formula & system & method & remark & F–Zn stretching force constant for the 2 nearest Zn atoms among the neighbors of F and of its initial site [eV/Å²] & longitudinal spring constant between fluorine and its 3rd nearest zinc atom among the neighbors of its relaxed and initial positions [eV/Å²] & radial force constant for the 4th shortest F–Zn contact (counting Zn atoms neighbouring F or its unrelaxed site) [eV/Å²] \\
\hline
ZnSe & F substitutional on Se, q = +1, F displaced from the lattice site after relaxation & DFT (PBEsol) & rough, as a distortion around the defect is nearly unstable & 3.2 & -0.5 & -0.5 \\